Computed values

Task: estimate the r2SCAN result for TlAl(BO3)2 (R-3, #148).
Answer: Bader volume averaged over Tl sites 14.8 Å^3, Bader volume averaged over Al sites 3.2 Å^3, Bader volume averaged over B sites 1.5 Å^3 and Bader volume averaged over O sites 12.5 Å^3

Q: What does r²SCAN+rVV10 give for CAs2O5 (P1, #1)?
A: The Bader volume averaged over C sites is 3.2 Å^3, the Bader volume averaged over As sites is 16.5 Å^3 and the Bader volume averaged over O sites is 15.0 Å^3.

Task: estimate the r2SCAN result for PrNi2B2C (I4/mmm, #139).
Answer: Bader volume averaged over Pr sites 17.2 Å^3, Bader volume averaged over Ni sites 12.1 Å^3, Bader volume averaged over B sites 6.7 Å^3 and Bader volume averaged over C sites 13.8 Å^3

Q: What does r²SCAN+rVV10 give for Cs8I5Br3 (R-3m, #166)?
A: The Bader volume averaged over Cs sites is 41.9 Å^3, the Bader volume averaged over I sites is 63.1 Å^3 and the Bader volume averaged over Br sites is 50.3 Å^3.

Q: What does r2SCAN give for TiCo6Ge6 (P6/mmm)?
A: The Bader volume averaged over Ti sites is 10.4 Å^3, the Bader volume averaged over Co sites is 11.1 Å^3 and the Bader volume averaged over Ge sites is 14.4 Å^3.

Q: What does r2SCAN give for the Sc-Co-Ni compound Sc4Co2Ni (R-3m, #166)?
A: The Bader volume averaged over Sc sites is 12.2 Å^3, the Bader volume averaged over Co sites is 25.7 Å^3 and the Bader volume averaged over Ni sites is 19.3 Å^3.

Q: What does r²SCAN+U+rVV10 give for potassium sodium iron chloride (KNaFe2Cl6) (C2/c, #15)?
A: The Bader volume averaged over K sites is 20.6 Å^3, the Bader volume averaged over Na sites is 9.0 Å^3, the Bader volume averaged over Fe sites is 13.5 Å^3 and the Bader volume averaged over Cl sites is 33.2 Å^3.

Task: estimate the r2SCAN result for the V-Rh-Ir compound VRhIr2 (Cmcm, #63).
Answer: Bader volume averaged over V sites 8.6 Å^3, Bader volume averaged over Rh sites 13.9 Å^3 and Bader volume averaged over Ir sites 16.0 Å^3

Task: estimate the r²SCAN+rVV10 result for C12H10O2PbS2 (P2_1/c, #14).
Answer: Bader volume averaged over Pb sites 27.4 Å^3, Bader volume averaged over H sites 5.1 Å^3, Bader volume averaged over C sites 10.0 Å^3, Bader volume averaged over O sites 16.2 Å^3 and Bader volume averaged over S sites 27.5 Å^3

Task: estimate the r²SCAN+U+rVV10 result for WO3N2H4 (P3221).
Answer: Bader volume averaged over W sites 9.4 Å^3, Bader volume averaged over O sites 15.2 Å^3, Bader volume averaged over N sites 11.0 Å^3 and Bader volume averaged over H sites 2.7 Å^3

Task: estimate the r2SCAN result for cerium iridium boride (Ce2Ir5B2) (R-3m, #166).
Answer: Bader volume averaged over Ce sites 17.7 Å^3, Bader volume averaged over Ir sites 17.7 Å^3 and Bader volume averaged over B sites 6.5 Å^3

Task: estimate the r2SCAN result for Sc4NSe3 (Cmmm, #65).
Answer: Bader volume averaged over Sc sites 10.9 Å^3, Bader volume averaged over N sites 17.2 Å^3 and Bader volume averaged over Se sites 27.9 Å^3

Q: What does r²SCAN+rVV10 give for thallium protactinium uranium selenide (Tl2PaU2Se6) (C2/m, #12)?
A: The Bader volume averaged over Tl sites is 32.5 Å^3, the Bader volume averaged over Pa sites is 21.7 Å^3, the Bader volume averaged over U sites is 22.4 Å^3 and the Bader volume averaged over Se sites is 35.6 Å^3.

Q: What does r²SCAN+rVV10 give for PaOBr3 (C2/m)?
A: The Bader volume averaged over Pa sites is 17.3 Å^3, the Bader volume averaged over O sites is 12.5 Å^3 and the Bader volume averaged over Br sites is 37.8 Å^3.

Task: estimate the r²SCAN+rVV10 result for thallium strontium uranium selenide (Tl2Sr2USe6) (C2/m, #12).
Answer: Bader volume averaged over Tl sites 32.2 Å^3, Bader volume averaged over Sr sites 19.7 Å^3, Bader volume averaged over U sites 18.9 Å^3 and Bader volume averaged over Se sites 37.9 Å^3

Task: estimate the r2SCAN result for the Mg-Ir-Zn compound Mg8Ir2Zn (C2/m, #12).
Answer: Bader volume averaged over Mg sites 7.1 Å^3, Bader volume averaged over Ir sites 50.4 Å^3 and Bader volume averaged over Zn sites 42.1 Å^3

Q: What does r2SCAN give for Li2Mg2NiRhIn2 (P-4m2, #115)?
A: The Bader volume averaged over Li sites is 3.4 Å^3, the Bader volume averaged over Mg sites is 6.6 Å^3, the Bader volume averaged over Ni sites is 23.9 Å^3, the Bader volume averaged over Rh sites is 30.4 Å^3 and the Bader volume averaged over In sites is 26.6 Å^3.

Q: What does r2SCAN give for the Y-Mn-Ni compound YMn3Ni2 (Cmmm, #65)?
A: The Bader volume averaged over Y sites is 15.5 Å^3, the Bader volume averaged over Mn sites is 15.3 Å^3 and the Bader volume averaged over Ni sites is 16.3 Å^3.

Task: estimate the r2SCAN result for the Ba-Ag-Tl compound Ba3AgTl2 (Cmmm, #65).
Answer: Bader volume averaged over Ba sites 30.9 Å^3, Bader volume averaged over Ag sites 39.8 Å^3 and Bader volume averaged over Tl sites 44.3 Å^3

Task: estimate the r²SCAN+U result for sodium neptunium fluoride (Na2NpF6) (P321, #150).
Answer: Bader volume averaged over Na sites 8.2 Å^3, Bader volume averaged over Np sites 14.8 Å^3 and Bader volume averaged over F sites 13.5 Å^3

Q: What does r2SCAN give for strontium palladium gold silicide (Sr2Pd3AuSi4) (P-4m2, #115)?
A: The Bader volume averaged over Sr sites is 17.2 Å^3, the Bader volume averaged over Pd sites is 20.3 Å^3, the Bader volume averaged over Au sites is 23.1 Å^3 and the Bader volume averaged over Si sites is 17.3 Å^3.

Q: What does r2SCAN give for Rh6IrPd (C2/m)?
A: The Bader volume averaged over Rh sites is 13.7 Å^3, the Bader volume averaged over Ir sites is 15.1 Å^3 and the Bader volume averaged over Pd sites is 14.0 Å^3.

Task: estimate the r2SCAN result for yttrium platinum copper germanide (Y2Pt3CuGe4) (P-4m2, #115).
Answer: Bader volume averaged over Y sites 15.6 Å^3, Bader volume averaged over Pt sites 23.7 Å^3, Bader volume averaged over Cu sites 14.1 Å^3 and Bader volume averaged over Ge sites 16.2 Å^3

Q: What does r2SCAN give for yttrium rhodium iridium germanide (Y2RhIr4Ge3) (P-4m2, #115)?
A: The Bader volume averaged over Y sites is 14.8 Å^3, the Bader volume averaged over Rh sites is 17.1 Å^3, the Bader volume averaged over Ir sites is 21.8 Å^3 and the Bader volume averaged over Ge sites is 14.3 Å^3.

Task: estimate the r2SCAN result for the Sc-Pd-Al compound Sc2Pd6Al (R-3m, #166).
Answer: Bader volume averaged over Sc sites 11.4 Å^3, Bader volume averaged over Pd sites 20.4 Å^3 and Bader volume averaged over Al sites 5.4 Å^3

Q: What does r²SCAN+U give for rutile VO2?
A: The Bader volume averaged over V sites is 6.8 Å^3 and the Bader volume averaged over O sites is 11.3 Å^3.

Q: What does r2SCAN give for the Ca-Mg-Ga compound Ca6MgGa5 (Cmmm, #65)?
A: The Bader volume averaged over Ca sites is 15.3 Å^3, the Bader volume averaged over Mg sites is 22.9 Å^3 and the Bader volume averaged over Ga sites is 37.3 Å^3.

Q: What does r2SCAN give for NbWPd (P4/nmm)?
A: The Bader volume averaged over Nb sites is 13.6 Å^3, the Bader volume averaged over W sites is 17.9 Å^3 and the Bader volume averaged over Pd sites is 17.2 Å^3.

Task: estimate the r2SCAN result for the La-Fe-Al compound LaFe2Al10 (Cmcm, #63).
Answer: Bader volume averaged over La sites 21.0 Å^3, Bader volume averaged over Fe sites 23.7 Å^3 and Bader volume averaged over Al sites 13.9 Å^3

Q: What does r2SCAN give for barium nickel platinum germanide (BaNiPtGe2) (I-4m2, #119)?
A: The Bader volume averaged over Ba sites is 26.3 Å^3, the Bader volume averaged over Ni sites is 15.3 Å^3, the Bader volume averaged over Pt sites is 23.6 Å^3 and the Bader volume averaged over Ge sites is 21.1 Å^3.

Task: estimate the r²SCAN+rVV10 result for potassium platinum protactinium selenide (KPtPaSe3) (Cmcm, #63).
Answer: Bader volume averaged over K sites 20.2 Å^3, Bader volume averaged over Pt sites 22.7 Å^3, Bader volume averaged over Pa sites 19.4 Å^3 and Bader volume averaged over Se sites 29.9 Å^3

Task: estimate the r2SCAN result for rubidium sodium hydride (RbNa2H3) (Immm, #71).
Answer: Bader volume averaged over Rb sites 30.1 Å^3, Bader volume averaged over Na sites 10.5 Å^3 and Bader volume averaged over H sites 19.6 Å^3